DFT results

1. amorphous SiO₂ with an areal fluorine density of 4.1 atoms/nm², etch step (*O)2SiF2 + HF(g) + HF(g) → (*O)SiF3 + *OH + HF(g) (HF breaking the Si-O back bond, with a second HF as the proton's relay; once the site has reacted with 1 HF), at the Si atom initially bonded to two F (1.56, 1.57 Å) and two O (1.60, 1.60 Å), 1.60 Å bond cleaved, 1.45 nm² surface cell: HSE06-D3(BJ)//r2SCAN+rVV10 with a ωB97M-V cluster correction (remark: not checked against measurements; one patch of a glass that a learned potential made; one site of one small amorphous model; the surface is metastable, as it has a lower form) co-adsorption energy of the two reactant molecules (negative if bound) -0.74 eV, ΔE_rxn with reactants and products at infinite separation -0.64 eV, energy of reaction from infinitely separated reactants to surface-bound products prior to desorption -0.99 eV, desorption energy of the gas-phase product 0.35 eV
2. β-Si3N4(0001) with 6.0 NH2 and 6.0 NH per nm², etch step (*N)2(*NH)Si(CF3) + HF(g) + H2O(g) → (*N)2SiF(CF3) + *NH2 + H2O(g) (HF breaking the Si-N back bond (to *NH), with H2O as the proton's relay), 1.50 nm² cell: HSE06-D3(BJ)//r2SCAN+rVV10 with a ωB97M-V cluster correction (remark: not checked against measurements; a proton is already shared or passed in the adsorbed state) co-adsorption energy of the two reactant molecules (negative if bound) -1.25 eV